[DFT-r2SCAN] SrHN (I4mm): hole mass (harmonic mean over directions) = 0.889 m_e
[DFT-HSE06] NpSbSe (P4/nmm), neutral Sb vacancy, 24-atom cell: density of states within about 0.4 eV of the Fermi level = 0.168 states/eV per atom, spin polarisation near the Fermi level = 31.18 %, net spin moment of the cell = 31.05 μB, largest spin moment on one atom = 3.674 μB